1. Co2RuV3Si3 in #44: PW91 N(E) within ~0.2 eV of EF 0.513 states/eV per atom
2. NiMnInAl in #123, +3% (001) biaxial strain: r2SCAN N(E) within ~0.2 eV of EF 0.451 states/eV per atom, near-EF spin polarization -15.47 %, largest local spin magnetic moment μ_spin 3.454 Bohr magnetons
3. Al2YTiO6 in #123, at a pressure of 20 GPa: r2SCAN N(E) within ~0.2 eV of EF 0.123 states/eV per atom, near-EF spin polarization 100 %, largest local spin magnetic moment μ_spin 0.922 Bohr magnetons
4. fcc indium metal: optB88-vdW (remark: doubtful: the k-mesh, or the interpolation on it, may be too coarse) N(E) within ~0.2 eV of EF 0.433 states/eV per atom, avg. Fermi velocity vF 14.30 10⁵ m/s
5. NiCo2Fe2 in #160, +1.5% strain along [11-20], no Poisson relaxation: LDA N(E) within ~0.2 eV of EF 1.205 states/eV per atom, near-EF spin polarization -31.43 %, largest local spin magnetic moment μ_spin 2.390 Bohr magnetons
6. Cd7Sb in #123, constrained to the Cd7Ge lattice: PBEsol (remark: doubtful) N(E) within ~0.2 eV of EF 0.400 states/eV per atom
7. Ni3IrGe2Si2 in #6, under biaxial strain of +3% in the (001) plane, other dimensions fixed: PBE N(E) within ~0.2 eV of EF 0.323 states/eV per atom, elastic strain energy 25.72 meV per atom, average of the two in-plane principal stresses (tension taken as positive) 9.558 GPa
8. Mn3RhN in Pm-3m: PBE (remark: doubtful) N(E) within ~0.2 eV of EF 1.281 states/eV per atom